Computed values

thermal Ru ALD on Ru(10$\bar{1}$5) using (ethylbenzene)(1,3-butadiene)Ru(0) and N$_2$H$_4$, doses: 10 Pa for 2 s then 100 Pa for 10 s, with 5 s purges, PhEt: ethylbenzene by a mean-field microkinetic model on r2SCAN+rVV10//rev-vdW-DF2 (worse than guessing on published processes) (remark: this model missed its lab check; every site acts as a step edge in the model; the precursor already loosens a ligand as it lands; the model has no sink for the precursor's carbon, so any that stays limits growth; self-limited growth, with solid C favoured) => net growth per cycle (GPC) of Ru at 400 °C 0.31 atoms/nm²